Simulation summary

Task: estimate the TASK result for complex of one oxygen vacancy and 2 hydrogen atoms near the a-HfO2/a-InGaZn4O7 interface (z = 0.2 Å into amorphous HfO2, with z = 0 at interface 1) (remark: one site in one model; one charge is only metastable; a nearby site is lower; a lower state of another sort isn't counted; includes a wider rearrangement of the stack; the same calculation in HSE06 missed its lab check).
Answer: transition level above valence band of amorphous InGaZn4O7 (+2/+1) 4.89 eV and transition level above valence band of amorphous InGaZn4O7 (+2/0) 2.65 eV

Q: What does TASK give for O vacancy with added N near the amorphous Al2O3/amorphous InGaZn4O7 interface (z = 1.0 Å into amorphous InGaZn4O7, with z = 0 at interface 1) (remark: one site in one model; one charge is only metastable; the glass itself may hold the carrier; includes a wider rearrangement of the stack; the same calculation in HSE06 missed its lab check)?
A: The transition level above valence band of amorphous InGaZn4O7 (+1/0) is -0.33 eV.